Computed values

| Crystal | System | Functional | Remark | Result |
|---|---|---|---|---|
| Ta(CH3O)4(NH2) adsorbed on N-terminated ε-TaN(10-11) | - | RPBE//rev-vdW-DF2 | the same calculation in rev-vdW-DF2 missed its lab check; a bond is so stretched that an adsorbate may be little more than its pieces; some starts fell apart, so it may be short-lived | E_f [Ta(s)/CH4(g)/H2O(g)/NH3(g)/H2(g) references] 0.38 eV |
| atomic H adsorbed on Ru/Si-terminated CsCl-type RuSi(110) precovered with 3.1 PF3 per nm² | 0.97 nm² cell | optB88-vdW//rev-vdW-DF2 | the same calculation in rev-vdW-DF2 missed its lab check on clean surfaces | ΔE_f (vs. H2(g)) -0.20 eV; change in E_ads with respect to the pristine surface (positive = less strongly bound) -0.01 eV |
| F at an interstitial site in amorphous In-Ga-Zn oxide (In:Ga:Zn = 1:2:1 at. ratio) | site where it relaxes to a fluoride ion in the -1 charge state, F coordinated to Ga (1.87 Å) and In (2.18 Å), Fermi level at the CBM, relative to ½F2 | DFT (r2SCAN) | a learned potential made the glass; not checked against measurements; one site in one model; may include the glass's own relaxation; includes a lasting rearrangement of the glass | defect formation energy E^f[X^q] for q = -1 -4.02 eV |
| cyclic C(CH3)CH2CH2CH2CH2 adsorbed on the Si-terminated HfSi(210) surface (lattice parameters b < c < a) | - | optB88-vdW//rev-vdW-DF2 | the same calculation in rev-vdW-DF2 missed its lab check | reaction energy of formation from gaseous CH4 and gaseous H2 4.06 eV |
| atomic Rh adsorbed on Al/Rh-terminated RhAl(110) precovered with 3.0 I per nm² | 1.01 nm² cell | r2SCAN+rVV10//rev-vdW-DF2 | the same calculation in rev-vdW-DF2 missed its lab check on clean surfaces | formation energy against Rh(s) 0.69 eV; change in E_ads with respect to the pristine surface (positive = less strongly bound) -0.38 eV |
| CH3CHOH_ads on platinum (111) | - | RPBE//rev-vdW-DF2 | the same calculation in rev-vdW-DF2 missed its lab check | formation energy referenced to gas-phase CH4, H2O and H2 2.23 eV |
| F_O in amorphous In-Ga oxide (In:Ga = 3:1) | O site with Ga–O = 1.95 Å and In–O = 2.14, 2.26, 2.45 Å before defect formation, E_F = E_CBM, chemical potentials from ½F2 and ½O2 | HISS | a learned potential made the glass; not checked against measurements; one site in one model; includes a lasting rearrangement of the glass | defect formation energy E^f[X^q] for q = +1 -0.83 eV |
| interstitial C atom in the vicinity of the a-Al2O3/a-InGaZn4O7 interface | 3.5 Å into the amorphous InGaZn4O7 from interface 2, bonded to 3 O at charge +4, bonded to 1 In + 2 O at charge +2, Fermi level at the VBM of amorphous InGaZn4O7, against graphite | hybrid DFT (HSE06) | one site in one model; includes a wider rearrangement of the stack; not converged with the cell's size; not checked against measurements | E^f (q = +4) -6.53 eV |
| In-site Al near the a-HfO2/a-In3GaZn2O8 interface | 0.6 Å into the amorphous In3GaZn2O8 from interface 2, at a site bonded to 6 O, Fermi level at the VBM of amorphous In3GaZn2O8, against fcc Al and tetragonal In | hybrid DFT (HSE06) | one site in one model; a hybrid's energy for a metal is a doubtful reference; not checked against measurements | E^f (q = 0) -3.25 eV |
| Al vacancy near the SiO2/Al0.25Ga0.75N interface, polar faces of Al0.25Ga0.75N | 3.1 Å into the Al0.25Ga0.75N from interface 1, the metal face, (0001), of Al0.25Ga0.75N against SiO2, at a site bonded to 4 N, Fermi level at the VBM of Al0.25Ga0.75N, against fcc Al | hybrid DFT (HSE06) | one site in one model; not converged with the cell's size; a hybrid's energy for a metal is a doubtful reference; not checked against measurements | E^f (q = -2) 12.19 eV |
| interstitial H near Si3N4-covered polar faces of GaN | 3.7 Å into the GaN from interface 1, the Ga face, (0001), of GaN against Si3N4, bonded to 1 N at charge +1, bonded to 2 Ga at charge -1, Fermi level at the VBM of GaN, against H2 molecules | HISS | one site in one model; not checked against measurements | E^f (q = +1) -1.20 eV |
| atomic N adsorbed on Al-terminated Al3Ti(110) precovered with 10.7 N per nm² | periodic surface cell of 1.4 square nanometres | r2SCAN+rVV10//rev-vdW-DF2 | the same calculation in rev-vdW-DF2 missed its lab check on clean surfaces; the surface itself rearranges | reaction energy of formation from gaseous NH3 and gaseous H2 -1.54 eV; change in E_ads with respect to the pristine surface (positive = less strongly bound) -1.14 eV |
| interstitial O near the Si2N2O/Si(001) interface | depth 4.4 Å in amorphous Si2N2O measured from interface 1, 2 Si bonds in the 0 charge state, 3 Si bonds in the -2 charge state, E_F at VBM(Si), chemical potential from isolated O2 | HISS | one site in one model; not converged with the cell's size; not checked against measurements | E^f (q = -2) 1.50 eV |
| Rh(C2H4)2Cp adsorbed on Rh(211) precovered with 11.2 H per nm² | periodic surface cell of 1.78 square nanometres | rev-vdW-DF2 | this method missed its lab check on clean surfaces | formation energy (against Rh(C2H4)2Cp(g)) -2.26 eV; change in E_ads with respect to the pristine surface (positive = less strongly bound) 0.71 eV |
| an Al vacancy near the interface of Al2O3 on Al0.25Ga0.75N(0001) | 4.1 Å into the Al0.25Ga0.75N from interface 2, the N face, (000-1), of Al0.25Ga0.75N against Al2O3, at a site bonded to 4 N, Fermi level at the VBM of Al0.25Ga0.75N, against fcc Al | DFT (r2SCAN) | one site in one model; the defect moves or rebonds away from this site; not converged with the cell's size; not checked against measurements | E^f (q = +4) 8.83 eV |
| H adsorbed as a single atom on NiAl(110) with Al/Ni termination and 4.3 N(CH3)2 units per nm² preadsorbed | periodic surface cell of 0.94 square nanometres | RPBE//rev-vdW-DF2 | the same calculation in rev-vdW-DF2 missed its lab check on clean surfaces | ΔE_f (vs. H2(g)) -0.27 eV; change in E_ads with respect to the pristine surface (positive = less strongly bound) -0.09 eV |
| CHCCC adsorbed on the (010) surface of ScSi with mixed Sc/Si termination (lattice parameters c < a < b) | - | RPBE//rev-vdW-DF2 | the same calculation in rev-vdW-DF2 missed its lab check | reaction energy of formation from gaseous CH4 and gaseous H2 7.25 eV |
| SiIN(C(CH3)(NCH3))(CH3) adsorbed on Co/Si-terminated CoSi2(110) | - | optB88-vdW//rev-vdW-DF2 | the same calculation in rev-vdW-DF2 missed its lab check | formation energy w.r.t. CH4(g), NH3(g), SiH4(g), HI(g) and H2(g) 1.31 eV |
| single Cl-for-O substitution in an amorphous oxide with cation composition In:Ga:Zn = 4:2:3 | at an O site with original In–O bond lengths of 2.05, 2.10 and 2.11 Å, E_F at the CBM, referenced to ½Cl2 and ½O2 | hybrid DFT (HSE06) | a learned potential made the glass; not checked against measurements; one site in one model; includes a lasting rearrangement of the glass | defect formation energy E^f[X^q] for q = +1 1.40 eV |
| V_O near the SiO2/4H-SiC(1-100) interface | 3.1 Å into the amorphous SiO2 from interface 1, at a site bonded to 2 Si, Fermi level at the VBM of 4H-SiC, against O2 molecules | hybrid DFT (HSE06) | one site in one model; not checked against measurements | E^f (q = 0) 5.70 eV |
| SiH3 adsorbed on Si-terminated IrSi(011) (axes b < a < c) precovered with 2.5 CH2CHCH2 per nm² | periodic surface cell of 1.57 square nanometres | optB88-vdW//rev-vdW-DF2 | the same calculation in rev-vdW-DF2 missed its lab check on clean surfaces | reaction energy of formation from gaseous SiH4 and gaseous H2 -1.49 eV |
| interstitial H near the interface of SiO2 on GaN(1-100) | 4.6 Å into the amorphous SiO2 from interface 1, bonded to 1 O at charge +1, bonded to 1 Si at charge -1, Fermi level at the VBM of GaN, against H2 molecules | HISS | one site in one model; its depth differs with its charge; not checked against measurements | E^f (q = +1) -2.61 eV; E^f (q = -1) 5.51 eV |
| interstitial H near the interface of Al2O3 on cation-terminated In0.5Ga0.5As(001) | 0.1 Å into the amorphous Al2O3 from interface 1, the upper cation-terminated (001) face of In0.5Ga0.5As against Al2O3, bonded to 1 O at charge +1, bonded to 1 O at charge -1, Fermi level at the VBM of In0.5Ga0.5As, against H2 molecules | HISS | one site in one model; the H stays a proton, with its electrons on the stack's own atoms; not checked against measurements | E^f (q = 0) 0.58 eV; E^f (q = -1) 1.62 eV |
| V_As near the Al2O3/GaAs(001) interface (Ga-terminated GaAs) | 4.7 Å into the GaAs from interface 1, the upper cation-terminated (001) face of GaAs against Al2O3, at a site bonded to 4 Ga, Fermi level at the VBM of GaAs, against grey As | HISS | one site in one model; not checked against measurements | E^f (q = +2) 3.26 eV; E^f (q = +1) 3.31 eV; E^f (q = 0) 4.28 eV; E^f (q = -1) 5.21 eV |